DFT results

Task: estimate the r2SCAN meta-GGA result for a (100)-oriented surface of Na₃CoO₂ (space group P4₂/mnm) (4.6 Å film).
Answer: total magnetic moment per atom 0.3 Bohr magnetons per atom

Q: What does DFT (PBEsol) give for a (100)-oriented surface of Sr₂MnO₃F (space group P4/nmm) (3.8 Å film) (remark: not the ground state)?
A: The total magnetic moment per atom is 0.6 Bohr magnetons per atom.